First-principles data

## [RuO(H2O)5]²⁺(aq) + HF(aq) ⇌ [RuF(OH)(H2O)4]²⁺(aq) + H2O
LC-ωPBE-D3(BJ)/SMD//B3LYP-D4 with no outer waters results
remark: not checked against measurements, and ωB97M-V/SMD's mean absolute error on binding constants is 8.1 log units
log_10 K (25 °C): -0.9

## O-site Cl dopant in a-InGaZnO4 (270 K/ps quench), at an O site originally bonded to Ga at 1.84 Å, Zn at 2.05 Å, In at 2.14 Å, Zn at 2.18 Å
HSE06 (relaxed in HSE06) results
remark: a learned potential made the glass; not checked against measurements; one site in one model
reaction energy ΔE for V_O (charge 0) + ½Cl2 → filled site (charge +1) with E_F at the conduction band minimum (negative if favourable): -1.29 eV
reaction energy ΔE for V_O (charge +2) + ½Cl2 → filled site (charge +1) with E_F at the conduction band minimum (negative if favourable): -2.53 eV

## monoclinic HfO2 (No. 14), H_{i}, net spin 1 μB at charge 0 and 0 μB at charge -1
DFT-r2SCAN results
remark: one charge is never the lowest (negative U)
total mass-weighted distortion ΔQ (0/-1): 3.58 amu^½ Å
max. atomic displacement, 0/-1: 0.52 angstrom

## amorphous indium zinc oxide with an atomic In:Zn ratio of 2:1, Zn atom (bonded to 4 O; to 5 O without the defect; 3.92 Å from the defect) at interstitial H (charge -1; as a hydroxyl; nearest metals In at 2.5 Å, In at 2.8 Å, In at 2.8 Å, In at 3.1 Å and In at 3.4 Å)
HSE06 on r2SCAN geometries results
remark: such values missed their lab check; a learned potential made the glass; metals trap two of the electrons, and in HSE06 such forms are almost never as stable as charge +1; includes a lasting rearrangement of the glass
C_Q(⁶⁷Zn): 26.5 MHz

## InP (No. 216), (110) cleavage through a layer of interstitial H, 4.05 H per nm² or 1 per primitive cell of the plane, neutral cell, cut between atomic planes 2.09 Å apart, with In and P outermost on both sides
PBEsol on rescaled r2SCAN geometries results
remark: not checked against measurements; may be of another magnetic state
change in rigid work of separation per H atom relative to the pure crystal: -0.85 eV
ideal cleavage strength (rigid separation, estimated at the opening where the r2SCAN stress peaks): 11.6 GPa
estimated change in peak cohesive stress (σ_max − σ_max,pure)/σ_max,pure at the r2SCAN peak-traction opening: -18.8 %

## isolated neutral Y–Mo atom pair, lowest electronic state found, relative to the separate atoms
scalar-relativistic MP2 results
remark: not checked against measurements; less sure, as one determinant describes the pair poorly
V(r = 2 Å): -1.097 eV

## H3PO4-aided Si-N hydrolysis step in aqueous etching of hydrogen-rich nitride or polysilazane (cluster model SiH3-NHSiH3), 3 further explicit waters, etchant at 1 mol/L, associative path
LC-ωPBE-D3(BJ)/SMD//B3LYP-D4 results
remark: this method missed its lab check; ωB97M-V's Si-N barriers are far below those from measured etch rates
activation free energy at 25 °C (largest rise from the reactants or any earlier minimum): 48.9 kJ mol⁻¹
base-10 logarithm of the per-bond Eyring rate in s⁻¹ at 25 °C and an etchant concentration of 1 mol L⁻¹: 4.2

## gaseous Ge(OEt)⁺, singlet, cation of: ethoxogermanium
ωB97X-D3(BJ) results
ZPE: 1.922 eV

## reaction Ru(dmbd)(CO)3* → Ru(dmbd)(CO)2* + CO* on Ru(0001) precovered with 10.1 H per nm², 1.59 nm² cell, dmbd: 2,3-dimethylbutadiene
RPBE//rev-vdW-DF2 results
remark: the search may have missed a lower arrangement of the layer; the top lies below the separated reactants or products
activation energy (E_a) relative to the adsorbed reactant state: -0.16 eV
apparent activation energy relative to the gas-phase reactant: -0.43 eV
difference in gas-referenced transition-state energy between the covered and clean surfaces (covered − clean): 0.52 eV

## non-crystalline In–Ga–Zn oxide with [In]:[Ga]:[Zn] = 2:1:1, Zn atom (bonded to 4 O; 3.64 Å from the defect) at an O vacancy (charge +2; the missing O was bonded to 4 In; nearest metals In at 2.1 Å, In at 2.5 Å, In at 2.6 Å, In at 2.7 Å and Zn at 3.6 Å)
HSE06 on r2SCAN geometries results
remark: such values missed their lab check; a learned potential made the glass
C_Q(⁶⁷Zn): 23.0 MHz

## α-cristobalite SiO2(101) surface with a single-silanol density of 4.9 nm⁻², reaction O-AlMe(OiPr)* + H2O → O-Al(OH)(OiPr)* + CH4 (co-reactant's ligand exchange; following O-H* + AlMe2(OiPr) → O-AlMe(OiPr)* + CH4; the grafted Al is bonded to one O and one OH of the surface), 1.63 nm² cell
transition-state theory on rev-vdW-DF2//r2SCAN+rVV10 results
remark: r2SCAN+rVV10 missed its lab check on barriers; a lower path may exist
log rate (base 10, s⁻¹ per free site) with the gas at 1 Torr as the initial state, at 100 °C: -2.9
log rate (base 10, s⁻¹ per free site) with the gas at 1 Torr as the initial state, at 200 °C: -1.9
log rate (base 10, s⁻¹ per free site) with the gas at 1 Torr as the initial state, at 300 °C: -1.2
log rate (base 10, s⁻¹ per free site) with the gas at 1 Torr as the initial state, at 400 °C: -0.7
log10 of the surface reaction rate constant in s⁻¹, starting from the adsorbed state, at 100 °C: -2.3
log10 of the surface reaction rate constant in s⁻¹, starting from the adsorbed state, at 200 °C: 1.0

## *CHNH2 → *CNH2 + *H on the Al/Sc-terminated Al3Sc(111) facet
harmonic transition-state theory on RPBE//rev-vdW-DF2 results
lg(k_fwd/s⁻¹) at 200 °C: 1.8
lg(k_fwd/s⁻¹) at 300 °C: 3.9
lg(k_fwd/s⁻¹) at 400 °C: 5.4
log10 of the reverse rate constant in s⁻¹ at 300 °C, per site at unit coverages: 7.8

## SiH3N(C(CH3)(NCH3))(CH3)* → Me-amd* + SiH3* on the Si-terminated NiSi2(111) surface, Me-amd: N,N'-dimethylacetamidinate
harmonic transition-state theory on RPBE//rev-vdW-DF2 results
remark: it probably has a faster way to split; the reactant is unbound in this method, so this means little
lg(k_fwd/s⁻¹) at 200 °C: 7.8
lg(k_fwd/s⁻¹) at 300 °C: 8.5
lg(k_fwd/s⁻¹) at 400 °C: 9.1

## diamond cubic Si (No. 227), Bi_{Si}-C_{Si} associate, charge -1, Cs but nearly C3v symmetry, local vibrational mode: the highest of 2
RPBE at r2SCAN's lattice results
vibrational wavenumber in the harmonic approximation using a cell with 64 sites and a single k point: 762 cm^-1

## one H2S molecule on free-standing monolayer h-BN with a four-atom hole (one N and its three neighbours) whose 6 rim atoms are replaced by O, in its physisorption well
HSE06-D3(BJ) on r2SCAN+rVV10 geometries results
calculated band gap at Γ for a periodic sheet of 68 atoms: 5.33 eV

## wurtzite AlN, C_{N}, charge +1, spin 1, about C1 symmetry, nucleus: N with 4 Al at 1.87 to 1.91 Å, 3.09 Å from the atom with the most spin, mean of 3 alike
PBEsol on HSE06 geometries results
¹⁴N isotropic hyperfine coupling constant: 1.40 MHz
nitrogen-14 anisotropic hyperfine parameter (A∥ − a)/2: 2.00 MHz
C_Q(¹⁴N): 0.46 MHz
Voronoi atomic spin population ρ: 0.074 electrons